* zincblende BN, O$_{i}$, charge state -2, free-carrier scattering neglected: r2SCAN + T-matrix and Boltzmann transport (remark: this method missed its lab check on dopants that give free carriers; the defect's scattering is probably a little low) defect density required to reduce the lattice thermal conductivity by 10% at 300 K 3.1e+18 cm^-3, defect density required to reduce the lattice thermal conductivity by 50% at 300 K 4.4e+19 cm^-3
* amorphous InGaZnO4, Ga atom (bonded to 4 O; 3.12 Å from the defect) at an O vacancy holding two H (charge 0; as two H on metals; the missing O was bonded to 1 In, 1 Ga and 1 Zn; nearest metals Ga at 1.9 Å, Zn at 2.3 Å, In at 2.5 Å, Ga at 2.8 Å and Ga at 3.1 Å): HSE06 on r2SCAN geometries (remark: such values missed their lab check; a learned potential made the glass; includes a lasting rearrangement of the glass) NQCC C_Q for Ga-71 17.6 MHz
* solid C4H9F3Ge (SMILES [CH3][Ge]([CH3])([CH3])[C](F)(F)F), molecular solid, P21/m, 2 f.u. per primitive cell, assumed isostructural with the silicon analogue: rev-vdW-DF2 (remark: this method missed its lab check on differences between like compounds) ΔZPE of sublimation -2.8 kJ mol⁻¹
* aqueous half-reaction [Ce(OH)(H2O)7]³⁺ + H⁺ + e⁻ ⇌ [Ce(H2O)8]³⁺: PBE0-D3(BJ)/SMD//B3LYP-D4 with no outer waters (remark: the same calculation in ωB97M-V/SMD missed its lab check; the method's mean absolute error on like measurements is 0.38 V) standard redox potential (vs. SHE) 2.22 V
* monoclinic HfO2 in P21/c, Sc on Hf's site next to interstitial H, net spin 1 μB at charge +1 and 0 μB at charge 0: HISS (remark: the host also self-traps holes; such values missed their lab check) E$_{opt}$ (vertical), hole photoionization to the valence band from charge +1 2.34 eV
* an isolated pair of neutral He and Mo atoms, lowest electronic state found, relative to the separate atoms: scalar-relativistic MP2 (remark: not checked against measurements) interaction potential at an internuclear distance of 0.7 Å 73.30 eV, interaction potential at an internuclear distance of 0.8 Å 46.32 eV, interaction potential at an internuclear distance of 0.9 Å 30.27 eV, interaction potential at an internuclear distance of 1 Å 19.84 eV, interaction potential at an internuclear distance of 1.1 Å 13.10 eV, interaction potential at an internuclear distance of 1.2 Å 8.779 eV
* perovskite-structured CaTiO$_3$, (001) film at -2% biaxial strain, space group Pm, pseudocubic axes a ≤ b, single domain at 0 K and fixed strain: PBEsol (remark: the same calculation in r2SCAN+rVV10 missed its lab check; the cell is polar, so this may be a frozen ferroelectric's response; r2SCAN+rVV10 missed a lab check of how strain shifts anatase's soft mode; r2SCAN+rVV10 overestimates undoped CaTiO3's permittivity) induced OOP polarization at 1 MV/cm (dielectrically softer sense) 7.51 μC/cm², energy stored per unit volume at a through-thickness field of 1 MV/cm of the softer polarity 4.36 J/cm³
* electron-attachment-induced ligand dissociation of gaseous SnCl$_4$(thf) into SnCl$_4$⁻ and THF, thf: tetrahydrofuran: ωB97M-V//ωB97X-D3(BJ) (remark: not checked against measurements) thermochemical threshold at 0 K -1.85 eV